{"formula": "rhombohedral YMo6Se8", "sg": "R-3", "case": "P_Se center (next to 3 Mo and 1 Y), 1 in 16", "xc": "r2SCAN", "density of states within about 0.4 eV of the Fermi level [states/eV per atom]": 0.327}
{"formula": "orthorhombic TaWIr3Co3", "sg": "Amm2", "xc": "mTASK", "density of states within about 0.4 eV of the Fermi level [states/eV per atom]": 0.546, "spin polarisation near the Fermi level [%]": -43.53, "largest spin moment on one atom [μB]": 1.618}
{"formula": "orthorhombic MoNbSe4", "sg": "Pmma", "xc": "HSE06+D3(BJ)", "volume [Å³/atom]": 19.5}
{"formula": "monoclinic KMgAgSe2", "sg": "C2/m", "xc": "DD-r²SCANH", "theoretical widest gap near the Fermi level [eV]": 3.422, "theoretical gap between filled and empty levels [eV]": 3.422}
{"formula": "tetragonal La4CoTe2", "sg": "I4/mmm", "case": "(100) surface plane, 7.3 Å film", "xc": "r2SCAN", "surface energy [J/m2]": 0.58}
{"formula": "monoclinic YAg5Al7", "sg": "C2", "xc": "OFR2", "density of states within about 0.4 eV of the Fermi level [states/eV per atom]": 0.256}
{"formula": "hexagonal Hf4GaSnN2", "sg": "P-6m2", "case": "(11-20) surface plane, 8.0 Å film", "xc": "HSE12s", "theoretical band gap [eV]": 0.00}
{"formula": "triclinic Hf2S2SeTe", "sg": "P1", "case": "V_Se^{0} center (site 2 of 2), 24-atom cell", "xc": "r²SCAN+D3(BJ)-ATM", "density of states within about 0.4 eV of the Fermi level [states/eV per atom]": 0.328}
{"formula": "rhombohedral Mg4Cu2Zn", "sg": "R-3m", "xc": "HSE06", "theoretical band gap [eV]": 0.00}
{"formula": "tetragonal Mg2HgZn2Se5", "sg": "I-4m2", "xc": "PBEsol", "electron effective mass [m_e]": 0.10}
{"formula": "scheelite-type GdVO4", "case": "(001) surface plane, 11.3 Å film", "xc": "HSE12s", "electron affinity [eV]": 3.91}
{"formula": "tetragonal RhPt", "sg": "I41/amd", "case": "(110) surface plane, 6.8 Å film", "xc": "rev-vdW-DF2", "work function [eV]": 5.09}
{"formula": "tetragonal CrFeCo2", "sg": "P4/mmm", "case": "V_Fe^{0} center, 32-atom cell", "xc": "r2SCAN", "remark": "doubtful: the run may have ended in a false, metastable or unconverged electronic or spin state", "density of states within about 0.4 eV of the Fermi level [states/eV per atom]": 1.063, "spin polarisation near the Fermi level [%]": -14.58, "net spin moment of the cell [μB]": 39.44}
{"formula": "CsCl-type PdAl", "case": "Bi_Pd center, 1 in 16", "xc": "PBEsol", "density of states within about 0.4 eV of the Fermi level [states/eV per atom]": 0.296}
{"formula": "ScCu4Ga3O8", "sg": "P2/m", "case": "neutral Cu interstitial, 32-atom cell, from the pure elements", "xc": "r2SCAN", "formation energy [eV]": 3.61}
{"formula": "orthorhombic LaYO3", "case": "(100) surface plane, 9.1 Å film", "xc": "HSE06", "mean distance to the nearest neighbour [Å]": 2.222, "distance between the film's outermost nuclei [Å]": 7.643, "shortest distance between two atoms [Å]": 2.117}
{"formula": "SrAg2Al3", "sg": "P6/mmm", "case": "neutral Al vacancy, 36-atom cell", "xc": "WC", "density of states within about 0.4 eV of the Fermi level [states/eV per atom]": 0.335}
{"formula": "Fe4Pd4Ni5", "case": "(100) film, about 9 Å thick (on the ordered crystal's own axes), with Co for the outermost Fe", "xc": "r2SCAN", "theoretical band gap [eV]": 0.00}
{"formula": "trigonal Pt4S6SeTe", "sg": "P3m1", "xc": "r²SCAN+D3(BJ)", "density of states within about 0.4 eV of the Fermi level [states/eV per atom]": 0.177}
{"formula": "Hf2FeCu", "sg": "Fm-3m", "xc": "HSE06", "magnetic moment [μB/atom]": 0.08}
{"formula": "orthorhombic Pd2Au2Zn", "sg": "Fmmm", "xc": "r2SCAN", "volume [Å³/atom]": 15.5}
{"formula": "orthorhombic InGa4P4Sb", "sg": "Imm2", "case": "(100) surface plane, 4.0 Å film", "xc": "HSE06", "electron affinity [eV]": 3.58}
{"formula": "monoclinic Sn5Ge6C", "sg": "Cm", "case": "C_i^{0} center, 36-atom cell", "xc": "r2SCAN", "largest shift of a host atom [Å]": 0.590}
{"formula": "monoclinic Cu4TiGeSe6", "sg": "Cm", "xc": "r2SCAN", "energy of mixing from Cu2GeSe3 and Cu2TiSe3 in the Imm2 structure [meV/atom]": 0.542}
{"formula": "rhombohedral Y5N", "sg": "R-3m", "case": "(11-20) surface plane, 6.9 Å film", "xc": "HSE06", "density of states within about 0.2 eV of the Fermi level [states/eV per atom]": 1.090}
{"formula": "Ba6Sr2Pd", "sg": "Fm-3m", "xc": "SevenNet-l3i5 (machine-learned potential)", "shear modulus (Hill average) [GPa]": 11.43, "Young's modulus (Hill average) [GPa]": 30.06, "elastic constant C11 [GPa]": 38.16, "elastic constant C12 [GPa]": 21.50, "elastic constant C44 [GPa]": 14.13, "Poisson's ratio (Hill average)": 0.315}
{"formula": "Ag4Hg2Sn2Se3S5", "sg": "P1", "xc": "LDA", "remark": "doubtful: it includes the strain energy of another functional's geometry", "energy of mixing from Ag2HgSnSe4 and Ag2HgSnS4 in the Pmn21 structure [meV/atom]": -0.453}
{"formula": "TaV5C6", "sg": "C2/m", "case": "(010) surface, 4.4 Å film", "xc": "HSE06", "remark": "doubtful: it includes the strain energy of another functional's geometry", "surface energy [J/m2]": 3.42}
{"formula": "triclinic Pd8Si2P", "sg": "P-1", "case": "C_i^{0} center, 33-atom cell", "xc": "HSE06", "density of states within about 0.4 eV of the Fermi level [states/eV per atom]": 0.240}
{"formula": "CuSnSb", "sg": "P3m1", "xc": "HISS", "density of states within about 0.4 eV of the Fermi level [states/eV per atom]": 0.343}
{"formula": "monoclinic AuAsO3", "sg": "C2/m", "case": "(100) surface plane, 4.8 Å film", "xc": "LDA", "remark": "doubtful: it includes the strain energy of another functional's geometry", "surface energy [J/m2]": 0.88}
{"formula": "rhombohedral SnSb2Te4", "sg": "R-3m", "case": "Na_Sb center, 1 in 8", "xc": "LDA", "theoretical widest gap near the Fermi level [eV]": 0.370, "theoretical gap between filled and empty levels [eV]": 0.000}